Calculated properties

bimolecular surface step from Al(CH3CH(CH2)CH3)2* + Ta(CH3)3Cl2* to Al(CH3CH(CH2)CH3)2Cl* + Ta(CH3)3Cl* on Al3Ta(110) terminated by Al atoms by harmonic transition-state theory on optB88-vdW//rev-vdW-DF2 (remark: the same calculation in rev-vdW-DF2 missed its lab check on barriers; a pose with a barely broken bond is lower; further bonds break past the saddle) → 300 °C reverse rate constant per site at unit coverages, log10(k/s⁻¹) -0.9
interstitial H near the interface of SiO2 on Si(001) under 1.5% biaxial tension, 0.4 Å into the amorphous SiO2 from interface 1, bonded to 1 Si at charge +1, bonded to 1 H at charge -1, Fermi level at the VBM of Si, against H2 molecules by DFT-r2SCAN (remark: one site in one model; the defect moves or rebonds away from this site; not converged with the cell's size; its depth differs with its charge; not checked against measurements) → E_form(q = -1) 1.58 eV
O2 adsorbed on Ir(111) precovered with 1.9 (MeCp) per nm², 1.61 nm² cell by rev-vdW-DF2 → net Bader charge of the adsorbate -0.80 e, ΔΦ_ads 0.15 eV, ω_max of the adsorbate (harmonic) 650 1/cm
Al2La in Fd-3m, La on Al's site paired with one Al vacancy by DFT-PBEsol (remark: not checked against measurements) → Eb for Al vacancy and La on Al's site (isolated defects minus complex) 0.77 eV
rhombohedral ZnInGaO4 (IGZO) in R3m, substitutional As impurity at the Zn site (AsZn), ordered host, defect charge +3, defect density 1E20/cm³, carrier scattering of phonons omitted, direction-averaged by PBEsol (partly with r2SCAN force constants) + T-matrix and Boltzmann transport (remark: the same calculation in r2SCAN missed its lab check on dopants that give free carriers; the defect's scattering is probably a little low; the real, disordered material conducts heat much less well) → κL (300 K, boundary MFP 20 nm) 4.21 W m-1 K-1, κL (300 K, boundary MFP 100 nm) 6.69 W m-1 K-1, κL (300 K, boundary MFP 1000 nm) 11.1 W m-1 K-1
wurtzite GaN co-doped with Ca (16.7% of cation sites) and Ti (16.7% of cation sites), (0001) film, εxx = εyy = 0%, single SQS cell (Ga32Ca8Ti8N48) by r2SCAN+rVV10 (remark: this method missed its lab check) → high-frequency dielectric constant perpendicular to the c axis 6.03, ε∞ parallel to c 6.17
amorphous In-Ga oxide (In:Ga = 3:1), In atom (with a share of the trapped electrons; neighbours O at 2.15, 2.21, 2.32, 2.44 and 2.62 Å; nearest metal Ga at 2.66 Å; 1.79 Å from the defect) at an O vacancy (charge 0; the missing O was bonded to 3 In and 1 Ga; nearest metals Ga at 1.5 Å, In at 1.8 Å, In at 2.4 Å, In at 3.3 Å and Ga at 3.3 Å) by HSE06 ΔSCF on r2SCAN geometries (remark: not checked against measurements; a learned potential made the glass) → In 3d core-level binding energy shift relative to the In average in the defect-free film -0.14 eV
a-Al2O3 with a surface OH coverage of 7.2 per nm², CF3C2H4SH adsorbed, in-plane cell area 1.11 nm² by HSE06-D3(BJ)//r2SCAN+rVV10 (remark: not checked against measurements; one patch of a glass that a learned potential made; the slab has a lower form) → molecular ΔE_ads (negative for binding) -0.98 eV
α-cristobalite SiO2(101) with OSiMe3 and OH coverages of 2.4 and 2.4 nm⁻², intact adsorbed BF3, θ = 0.61 nm⁻² by r2SCAN on r2SCAN+rVV10 geometries (remark: one of several forms of this termination) → change in vacuum level on adsorption (after minus before) 0.33 eV
W(110) (clean surface), reaction MoCp2H2 → C10H11Mo* + H* (by C-H scission; MoCp2H2 = bis(cyclopentadienyl)dihydridomolybdenum) at a full inhibitor layer of (dimethylamino)trimethylsilane (bound by SiMe3(NMe2) → SiC5H14N* + ½ H2; 2.0 per nm²), 1.48 nm² slab cell, gas phase at 10 Pa by transition-state theory on r2SCAN+rVV10 (remark: not checked against measurements; from a constrained structure, not a true saddle; other bonds change too; the inhibitors move aside, over an unknown barrier; the top may be a constrained point on the way into the layer; with estimated vibrations) → log10 of the prefactor of the reaction from the adsorbed state in s⁻¹ at 250 °C 12.4, log k (base 10, k in s⁻¹) for the surface reaction from the adsorbed state at 250 °C -5.2
an intermediate of the gas-phase ligand exchange TiBr4 + Al(N(CH3)2)3 → Ti(N(CH3)2)Br3 + Al(N(CH3)2)2Br, singlet, with both the old and the new bonds by ωB97X-D3(BJ) → separation of the aluminum and bromine atoms between which the reaction forms a bond 2.38 Å, Al-Br Mayer bond order (bond formed by the reaction) 0.68
the reaction Al(CH3CH(CH2)CH3)* → Al* + CH3CH(CH2)CH3* on Al/Ni-terminated NiAl(110) by harmonic transition-state theory on optB88-vdW//rev-vdW-DF2 (remark: the same calculation in rev-vdW-DF2 missed its lab check on barriers; the saddle has no imaginary mode on a rigid slab) → log10(kf/s⁻¹) at 200 °C -3.4, log10(kf/s⁻¹) at 300 °C -0.7, log10(kf/s⁻¹) at 400 °C 1.2, 300 °C reverse rate constant per site at unit coverages, log10(k/s⁻¹) 10.2
the gas-phase reaction TaH3Cp2 → TaHCp2 + H2 by a collision-limit estimate on PBE0-D3(BJ) with Lindemann falloff (remark: not checked against measurements; the products need a change of spin) → log10 of the upper limit to the rate constant in s⁻¹ at 300 °C in 100 Pa of N2 5.7
Ru(0001) (clean surface), reaction Ru(chd)(CO)3 → C9H7O3Ru* + H* (by C-H scission; Ru(chd)(CO)3 = tricarbonyl(1,3-cyclohexadiene)ruthenium) at a full inhibitor layer of acetylacetone (enol) (bound by Hacac → C5H7O2* + ½ H2; 2.5 per nm²), less one molecule per cell,, 1.57 nm² slab cell, gas phase at 10 Pa by transition-state theory on optB88-vdW//r2SCAN+rVV10 (remark: not checked against measurements; assumes that the H is carried off; with estimated vibrations) → log₁₀ of the net reaction rate per surface site (s⁻¹) at 150 °C, side reactions ignored -0.4, log₁₀ of the net reaction rate per surface site (s⁻¹) at 250 °C, side reactions ignored 2.2, log₁₀ of the net reaction rate per surface site (s⁻¹) at 350 °C, side reactions ignored 3.7
CHCHC(O)CHCC* + O* → CCHC(O)CHCC* + OH* step on the (211) surface of Rh by optB88-vdW//rev-vdW-DF2 (remark: the same calculation in rev-vdW-DF2 missed its lab check) → transition-state energy relative to the separately adsorbed reactants 1.40 eV
gas-phase ion-pair dissociation e⁻ + VCl3(SH) → VCl2(SH)⁺ + Cl⁻ + e⁻ by ωB97M-V//ωB97X-D3(BJ) (remark: not checked against measurements; the double hybrid and the other functionals disagree) → thermochemical threshold at 0 K 8.52 eV
the gas-phase dissociative ionization e⁻ + WO(OH) → W(OH) + O⁺ + 2 e⁻ by ωB97M-V//ωB97X-D3(BJ) (remark: not checked against measurements; a ground state's spin is unsure) → thermochemical threshold at 0 K 21.21 eV
baddeleyite (zirconium(IV) oxide), C-H pair (C_O–H_i), charge -1, at a 4-fold site of O, C1 symmetry, local vibrational mode: the highest of 2, mainly a stretch of C-H by DFT-r2SCAN (remark: the structure may be metastable in r2SCAN) → mode kinetic energy fraction on the defect H 0.93, mode kinetic energy fraction on the defect C 0.07
monoclinic gallium sesquioxide, substitutional Te impurity at the O site (TeO), O site, CN = 4 (Ga), d_avg = 2.01 Å, M = 0 μB (q = +6), 1 μB (q = +5), metastable at q = +5 by DD-r2SCAN (remark: it has rearranged away from the named sites; the same atoms are lower as another defect; one charge is never the lowest (negative U); an unsure charge correction; one vibration describes it poorly; such values missed their lab check) → dimensionless Huang–Rhys coupling constant S for the defect relaxing in charge state +6 from its charge +5 geometry 39, ħω_eff, charge state q = +6, along the +6/+5 configuration coordinate 51 meV, ħω_eff, charge state q = +5, along the +6/+5 configuration coordinate 35 meV
addition reaction MoOF4 + CH3OH → Mo(CH3O)(OH)F4 in the gas phase by r2SCAN-D4//ωB97X-D3(BJ) (remark: not checked against measurements) → ΔHr(T = 298 K) -24.8 kJ/mol
c-elemental silicon, Ga at an interstitial site (Ga_i), charge state +1 by DFT-r2SCAN (remark: such values missed their lab check; one k-point can split like atoms by about 0.3 eV; the frozen core may make Si's shifts 10 to 20% too large) → Si 2p core-electron binding energy shift ΔCEBE referenced to defect-free bulk (initial-state model, mean of 4 atoms at a distance of 2.5 Å from the defect centre) 0.71 eV, Si 2p core-electron binding energy shift ΔCEBE referenced to defect-free bulk (initial-state model, mean of 6 atoms at a distance of 2.8 Å from the defect centre) 0.58 eV, Si 2p core-electron binding energy shift ΔCEBE referenced to defect-free bulk (initial-state model, mean of 5 atoms at a distance of 4.5 Å from the defect centre) 0.28 eV
hexagonal Os (osmium) in P63/mmc, freestanding 4.97-nm-thick (0001)-oriented thin film, 23-layer slab at 300 K, current in the [11-20] direction, from site projections within atomic spheres by DFT-r2SCAN → G_layer/G_total (ballistic, layer 1 from the top) 6.1 %, G_layer/G_total (ballistic, layer 2 from the top) 3.9 %, G_layer/G_total (ballistic, layer 3 from the top) 4.2 %, G_layer/G_total (ballistic, layer 4 from the top) 4.3 %, G_layer/G_total (ballistic, layer 5 from the top) 4.2 %, G_layer/G_total (ballistic, layer 6 from the top) 4.1 %
pseudomorphic palladium on a bare WC (0001) surface terminated by tungsten by r2SCAN+rVV10 → biaxial misfit strain relative to the film's own fcc (111) plane (tensile positive) 5.7 %
substitutional Cl on one Al site 5.4 Å below the Al-terminated Al3Ti(110) surface by rev-vdW-DF2 (remark: this method missed its lab check on pure metals) → E_sub (Cl from HCl(g) − ½H2(g), Al to Al(s)) 2.04 eV
surface reaction MoO(C6H6)_ads → Mo(C6H6)_ads + O_ads on single-crystal Mo(111) by RPBE//rev-vdW-DF2 (remark: this method puts whole depositions too far uphill) → reaction energy for separately adsorbed reactants and products -0.15 eV
cubic AlOs in Pm-3m, C at a vacancy trap on the Al sublattice, C with 4 Os and 1 Al neighbors, incl. vacancy formation, μ_C from CH4 with H2 released, μ_Al from pure Al by DFT-r2SCAN (remark: not checked against measurements) → heat of solution without zero-point correction 5.41 eV, E_sol (with ZPE) 4.84 eV
C54 TiSi2(001) / 7.7 F atoms per nm² / bcc Mo(110) junction, layers listed bottom to top, 4:11 surface-cell match, strain up to 2%, close-packed rows of each crystal rotated 13° from those of the previous one, a < b < c setting by DFT-r2SCAN (remark: an idealized interface; a lower structure may exist) → net Bader charge per unit area of the F -6.3 e/nm²
bimolecular gas-phase abstraction step H + Zn(CH3)2 → Zn(CH2)(CH3) + H2 by ωB97M-V//ωB97X-D3(BJ) → Eckart tunnelling factor κ at 100 °C for the highest TS 3.9, Eckart tunnelling factor κ at 200 °C for the highest TS 2.3, Eckart tunnelling factor κ at 300 °C for the highest TS 1.7, Eckart tunnelling factor κ at 400 °C for the highest TS 1.5
isolated neutral Sr–Ag diatomic system, lowest-energy electronic state found by scalar-relativistic r2SCAN → HOMO eigenvalue at an interatomic distance of 0.7 Å -3.02 eV, HOMO eigenvalue at an interatomic distance of 0.8 Å -2.89 eV, HOMO eigenvalue at an interatomic distance of 0.9 Å -2.72 eV, HOMO eigenvalue at an interatomic distance of 1 Å -2.71 eV, HOMO eigenvalue at an interatomic distance of 1.1 Å -2.73 eV, HOMO eigenvalue at an interatomic distance of 1.2 Å -2.72 eV
h-BN in P63/mmc, C on B's site by DD-RSH-CAM (remark: this method missed its lab check) → most positive stable charge 1 e, lowest value of q among the stable charge states -1 e
rearranged hexagonal La2O3(0001) surface, hydroxylated with OH groups, with 2.5 Cl/nm² substituted one-for-one for OH, 1.20 nm² slab cell by HSE06//r2SCAN+rVV10 → valence band maximum of the slab's upper half relative to vacuum -6.53 eV, CBM of the slab's upper half vs. vacuum -1.32 eV
O* on clean Ta(110), θ = 0.81 nm⁻² by vdW-DF2 → shortest bond from adsorbate O to surface Ta 2.08 Å